Simulation summary

- diffusion of O along the fcc Ir Σ5 (210)[001] symmetric tilt GB: PBEsol (remark: the same calculation in r2SCAN missed its lab check) migration barrier of the interstitial O (along [001]) 1.18 eV, migration barrier of the interstitial O (along [1-20]) 1.18 eV
- 2H-MoSe$_2$ (space group P63/mmc) with C replacing 2.08% of the Se atoms (6.7×10²⁰ cm⁻³), ordered uncharged dopants in a bulk layered crystal, r2SCAN+rVV10-optimized lattice of the undoped material, spin-orbit effects ignored: r2SCAN on r2SCAN+rVV10 geometries (remark: not checked against measurements; other states lie between the host-like edges) calculated change in the band gap on doping (between the host-like band edges) 0.137 eV
- aqueous cleavage of the Ge-O bond of Ge(GeH3)2(OH)-OGeH3 (a cluster model of germanium's native oxide) by acid hydrolysis with H3O⁺, plus 3 explicit H2O, etchant conc. 1 M, proceeding associatively: ωB97M-V/SMD//B3LYP-D4 (remark: this method missed its lab check) Gibbs energy barrier at 25 °C (largest rise from the reactants or any minimum reached first) 30.9 kJ/mol, log10 of the Eyring rate per bond in s⁻¹ (25 °C, 1 mol/L of etchant) 7.4, log10 of the second-order Eyring rate constant per bond in L mol⁻¹ s⁻¹ (25 °C, dilute limit) 7.4
- amorphous GeS$_2$ network, reaction Ge-S + H2S → Ge-SH + H-S of one molecule with one Ge-S bond, a single typical 2.26 Å bond between the attacked Ge (bound to 4 S) and the leaving S (bound to 2 Ge, bond angle 82°): r2SCAN on r2SCAN+rVV10 geometries (remark: barely checked against measurements; a learned potential made the glass; probably about 0.2 eV too low, to judge by coupled cluster on molecules) transition-state energy (relative to the free gas and the empty glass) 1.55 eV, activation barrier (from the molecule's lowest state beside the bond) 0.48 eV
- zinc-blende aluminium phosphide in F$\bar{4}$3m, no. 216, Ru$_{\mathrm{Al}}$, q = +1, without phonon-carrier scattering: r2SCAN + T-matrix and Boltzmann transport (remark: this method missed its lab check on dopants that give free carriers; the defect's scattering is probably a little low) threshold defect concentration (lowering the lattice thermal conductivity at 300 K by 10%) 6e+18 cm⁻³, threshold defect concentration (lowering the lattice thermal conductivity at 300 K by 50%) 8.4e+19 cm⁻³
- bare Pd(111) following oxygen adsorption, 7.6 × 10¹⁴ cm⁻² O added, reaction O(g) → O(surface), simulation cell with a 0.79 nm² cross-section parallel to the surface: rev-vdW-DF2//r2SCAN+rVV10 (remark: r2SCAN+rVV10 missed its lab check; a rebuilt layer, which a real surface needn't reach; its electronic state is in doubt; r2SCAN+rVV10's magnetism here may be an artefact) mean reaction energy (from zero up to this coverage) -4.15 eV
- theta-aluminium oxide, F$_{\mathrm{O}}$–N$_{\mathrm{O}}$ complex, charge +1, spin 1/2, on the O site with 3 Al at a mean 1.83 Å and the O site with 3 Al at a mean 1.79 Å, about C1 symmetry, nucleus: Al with 4 O at 1.86 to 1.99 Å and 1 N at 1.88 Å, 1.88 Å from the atom with the most spin: PBEsol on HSE06 geometries (remark: the sign means little, as η is near 1) quadrupole coupling eQVzz/h of ²⁷Al -11.8 MHz
- fully NH-covered TiN(111), with NH on the N sites that continue the bulk lattice, surface N atom (bonded to H and 3 Ti, and to Al of the adsorbate; 0.2 Å above the adsorbate-free surface's top heavy atom) beside the adsorbed product of the step N-H* + AlCl3 → N-AlCl2* + HCl, coverage = 1.08/nm2: PBEsol ΔSCF on r2SCAN+rVV10 geometries (remark: its lab check passed, but had no case like this; an idealized termination; the product may have lower forms) core-level N 1s binding energy (from the Fermi level, calibrated to one measured line) 397.36 eV, core-level N 1s binding-energy shift (relative to the substrate's own line) -0.08 eV
- β-Si$_3$N$_4$ (0001) surface without adsorbates, Si atom (bonded to 3 C and N; Si-C 1.85 to 1.89 Å, Si-N 1.89 Å) of intact adsorbed SiMe3(NHSiMe3), coverage = 0.67/nm2: r2SCAN ΔSCF on r2SCAN+rVV10 geometries (remark: not checked against measurements; the surface is metastable, as it has a lower form; at best metastable, as a reacted form is lower) core-level Si 2p3/2 binding-energy shift (relative to Si bonded to N and 3 C in gaseous SiMe3(NHSiMe3)) 1.40 eV, initial-state part of the Si 2p3/2 shift (relative to Si bonded to N and 3 C in gaseous SiMe3(NHSiMe3)) 2.52 eV, final-state (screening) part of the Si 2p3/2 shift (relative to Si bonded to N and 3 C in gaseous SiMe3(NHSiMe3)) -1.12 eV
- dried amorphous SiO2, with strained, exposed Si and 1.4 free OH per nm², C atom (in C3H9Si; bonded to 3 H and Si; one of 3 alike) of the adsorbed product of the step O-H* + SiMe3(NMe2) → O-SiMe3* + HNMe2, coverage 0.69 per nm²: HSE06 ΔSCF on r2SCAN+rVV10 geometries (remark: not checked against measurements; one small patch, and a learned potential made the glass; the surface is metastable, as it has a lower form; the product may have lower forms) core-level C 1s binding-energy shift (relative to C bonded to 3 H and Si in gaseous SiMe3(NMe2)) -0.05 eV
- near-interface Ge vacancy in a pseudomorphic Si$_{0.5}$Ge$_{0.5}$/Si(001) heterostructure, 3.5 Å from interface 1 on the Si$_{0.5}$Ge$_{0.5}$ side: HISS (remark: one site in one model; the same calculation in HSE06 missed its lab check) transition level above valence band of Si0.5Ge0.5 (-1/-2) 0.67 eV
- CoCp2 adsorbed on fluorinated bixbyite Y2O3(111), with 3.1 bridging F per nm², molecular adsorption, coverage 0.52 nm⁻²: r2SCAN+rVV10 net Bader charge on the adsorbate 0.03 e, vacuum level shift on adsorption -0.41 eV, magnitude of the adsorbate's Hirshfeld spin moment 0.98 μB
- HfZrO4 in Pc, Si on Hf's site next to Si on Hf's site, polar orthorhombic phase, Hf and Zr in alternate (001) planes, charge -1, spin 1/2, about C1 symmetry, nucleus: O with 2 Zr at 2.09 to 2.31 Å and 2 Hf at 2.18 to 2.27 Å, 3.91 Å from the atom with the most spin: r2SCAN on HSE06 geometries (remark: this charge is never the stable one; in a test radical the isotropic part was over 25% off the all-electron value) isotropic ¹⁷O hyperfine coupling a -6.00 MHz, axial ¹⁷O hyperfine coupling b (A∥ = a + 2b) -1.61 MHz
- clean ($\bar{1}$11) surface of monoclinic ZrO$_2$, ordered monolayer of the amine C10H6F17N (R-NH2 → RNH2*, R = 1H,1H,2H,2H-perfluorodecyl), packing density 2.25 molecules/nm², 1 per supercell: rev-vdW-DF2 number of gauche bonds in the tails 0 per cell, mean number of bonds to the surface 1 per molecule, bond length from the molecule's N to the surface's Zr 2.41 Å
- H diffusion along the coincidence interface of Mo(110) with two sheets of graphene, near-coincidence match of 16:22 surface cells, in-plane rotation 6.2°, misfit accommodated by straining graphene -0.1% and -2.6%: r2SCAN+rVV10 (remark: the same calculation in r2SCAN missed its lab check; an idealized interface) activation energy including any defect formation (along [-111]) 0.85 eV, activation energy including any defect formation (along [1-12]) 0.85 eV, activation energy in the easiest direction minus the bulk's 0.67 eV, activation energy in the easiest direction minus the bulk's, plus the segregation energy -0.36 eV
- bare Cu(111), band of the symmetric Cu-O stretch of O bonded to three Cu and Ru (2 modes per cell) at the reacting site after the step RuO4 → RuO3* + O*, 0.9 nm² cell: rev-vdW-DF2 (remark: the product may have lower forms) mean length of the stretching bonds 2.052 Å
- F interstitial in low-density amorphous InGaZnO$_4$ (5.53 g/cm³), site mean: HISS + transition-state theory with r2SCAN prefactors (remark: a learned potential made the glass; not checked against measurements; a lower hop is often missed; one hop doesn't show how mobile it is) log10 of the lowest-barrier hop's rate per second (charge -1, F moves to another place, at 100 °C) -2.5, log10 of the lowest-barrier hop's rate per second (charge -1, F moves to another place, at 250 °C) 1.9, log10 of the lowest-barrier hop's rate per second (charge -1, F moves to another place, at 400 °C) 4.3
- WSi$_2$ (tungsten disilicide) in I4/mmm, no. 139, Si$_{\mathrm{W}}$: RPBE + dilute-defect thermodynamics (remark: not checked against measurements; may not be converged with the cell's size) effective (Arrhenius) formation energy at 300 °C (stoichiometric crystal) 3.62 eV, effective (Arrhenius) formation energy at 300 °C (0.2 at.% excess Si) 1.04 eV, effective (Arrhenius) formation energy at 300 °C (0.2 at.% excess W) 8.35 eV
- (001) face of germanium (2×1 structure, rest of the surface covered with Cl), band of the symmetric Si-H stretch of SiH3 bonded to Ge (one mode per cell) at the reacting site after the step SiH4(g) → SiH3* + H* (at the two atoms of one dimer (bare Ge and bare Ge)), cell covering 2.6 square nanometres: r2SCAN+rVV10 (remark: not checked against measurements; the product may have lower forms) infrared intensity (per cell, field normal to the surface) 11 km/mol
- MgZnO$_2$ (Pmc21) with 6.25% of the Mg sites occupied by W (1.3×10²¹ cm⁻³), ordered alloy, neutral dopants (periodic supercell), pristine r2SCAN lattice, site symmetry C$_s$, spin-orbit coupling excluded: HSE06 on r2SCAN geometries (remark: not checked against measurements; another form is close in energy, and other methods may prefer it) shift of the valence band edge on doping (aligned at the host's cores) -0.041 eV, spectral weight kept by the valence band edge 87 %, share of the valence band edge on W 0.1 %, spin splitting of the valence band edge (minority minus majority) 0.005 eV
- amorphous GaZnO_x (Ga/Zn = 1/1), Ga atom (bonded to 5 O at 1.95 to 2.02 Å), quenched, defect-free, sample ID 5: LAK on r2SCAN geometries (remark: such values missed their lab check; a learned potential made the glass) quadrupole coupling C_Q of ⁷¹Ga 16.8 MHz
- protonolysis reaction RuCl2(CO)3(g) + HI(g) → RuClI(CO)3(g) + HCl(g): ωB97X-D3(BJ) activation entropy at 298 K and 1 bar (from separated reactants, singlet path) -152.3 J/(mol K), zero-point contribution to the activation enthalpy (from separated reactants, singlet path) 1.4 kJ/mol
- 3C-SiC in F-43m, Ca on C's site, charge +2, Ca relaxed off the site, no free-carrier scattering, 1e20 defects/cm³: HSE06 (partly with r2SCAN force constants) + T-matrix and Boltzmann transport (remark: the same calculation in r2SCAN missed its lab check on dopants that give free carriers; the defect's scattering is probably a little low; may not be converged in the phonon mesh; from a small supercell, whose images affect the defect strongly) lattice thermal conductivity at 300 K (free paths limited by boundaries to 20 nm) 26.6 W/(m K), lattice thermal conductivity at 300 K (free paths limited by boundaries to 100 nm) 51.7 W/(m K), lattice thermal conductivity at 300 K (free paths limited by boundaries to 1000 nm) 79.9 W/(m K)
- amorphous InZnO_x (In/Zn = 5/1), O atom (neighbours In at 2.11 Å (which has 4 O), In at 2.15 Å (6 O), In at 2.18 Å (5 O), In at 2.38 Å (6 O)), melt-quench model no. 1, without defects, 1 eV smearing, energy calibration from the experimental ZnO peak position: r2SCAN with half a core hole (remark: such values missed their lab check; a learned potential made the glass) onset of the O K-edge absorption (where the cross-section reaches 0.25 Mb) 531.78 eV, centroid of the O K-edge absorption (over 528 to 548 eV) 538.41 eV, peak energy of the O K-edge absorption (1st of 3 peaks) 534.0 eV, peak energy of the O K-edge absorption (2nd of 3 peaks) 536.5 eV, peak energy of the O K-edge absorption (3rd of 3 peaks) 547.3 eV